First-principles data

compound, system, functional, remark, result
adsorbate-free MgO(100), "ordered monolayer of the alcohol C10H5F17O (R-OH → RO* + H*, R = 1H,1H,2H,2H-perfluorodecyl, H* on a surface anion), coverage 3.79 molecules nm⁻², 2 per surface cell", r2SCAN+rVV10 on rev-vdW-DF2 geometries, "this kind of calculation missed its lab check; such changes were mostly too negative; protons moved, so the layer isn't quite the equation's product", "change in work function after coating, taken as the vacuum-level step with band bending neglected 1.26 eV"
adsorbate-free Rh(111) surface, "ordered monolayer of the carboxylic acid C8H8O2 (R-COOH → RCOO* + ½ H2, R = benzyl), coverage 4.6 molecules nm⁻², 2 per surface cell", BEEF-vdW on rev-vdW-DF2 geometries, this kind of calculation missed its lab check; such changes were mostly too negative, WF shift vs. uncoated substrate -1.29 eV
(0001) surface of β-Si₃N₄ with OH and NH coverages of 6.0 and 6.0 nm⁻², "ordered monolayer of the aminosilane C10H16F9NSi (O-H* + R-SiMe2(NMe2) → O-SiMe2R* + HNMe2, R = 1H,1H,2H,2H-perfluorohexyl), coverage 2 molecules nm⁻², 1 per surface cell", optB88-vdW on rev-vdW-DF2 geometries, this kind of calculation missed its lab check; such changes were mostly too negative, "change in work function after coating, taken as the vacuum-level step with band bending neglected -0.39 eV"
"4H-SiC(0001), with one OH on each top Si atom", "ordered monolayer of the silanetriol C2H8O3Si (O-H* + R-Si(OH)3 → O-Si(OH)2R* + H2O, R = ethyl), 4.07 molecules per nm², 1 per cell", r2SCAN+rVV10 on rev-vdW-DF2 geometries, "this kind of calculation missed its lab check; on the hexagonally stacked one of this polytype's two terraces; such changes were mostly too negative; the silanes aren't cross-linked; the uncoated slab has two close forms, which differ in work function", "change in work function after coating, taken as the vacuum-level step with band bending neglected -0.07 eV"
adsorbate-free RuAl(110), "ordered monolayer of the phosphonic acid C4H11O3P (R-PO(OH)2 → RPO3H* + ½ H2, R = butyl), coverage 3.99 molecules nm⁻², 1 per surface cell", optB88-vdW on rev-vdW-DF2 geometries, this kind of calculation missed its lab check; r2SCAN+rVV10's magnetism here may be an artefact; such changes were mostly too negative; noisy by about 0.05 eV, WF shift vs. uncoated substrate -1.02 eV
α-quartz SiO2(10-10) with 7.6 vicinal silanols per nm², "ordered monolayer of the silanetriol C6H8O3Si (O-H* + R-Si(OH)3 → O-Si(OH)2R* + H2O, R = phenyl), coverage 3.82 molecules nm⁻², 2 per surface cell", BEEF-vdW on rev-vdW-DF2 geometries, this kind of calculation missed its lab check; such changes were mostly too negative; the silanes aren't cross-linked, "change in work function after coating, taken as the vacuum-level step with band bending neglected -0.70 eV"
adsorbate-free AlN(101̄0), "ordered monolayer of the sulfonic acid C8H18O3S (R-SO3H → RSO3* + H*, R = octyl, H* on a surface anion), coverage 4.32 molecules nm⁻², 2 per surface cell", optB88-vdW on rev-vdW-DF2 geometries, this kind of calculation missed its lab check; such changes were mostly too negative, "change in work function after coating, taken as the vacuum-level step with band bending neglected -0.65 eV"
uncoated rutile-phase TiO₂(110), "ordered monolayer of the sulfonic acid C10H5F17O3S (R-SO3H → RSO3* + H*, R = 1H,1H,2H,2H-perfluorodecyl, H* on a surface anion), coverage 2.09 molecules nm⁻², 2 per surface cell", rev-vdW-DF2, this kind of calculation missed its lab check; sensitive to the slab's thickness; such changes were mostly too negative, "change in work function after coating, taken as the vacuum-level step with band bending neglected -0.09 eV"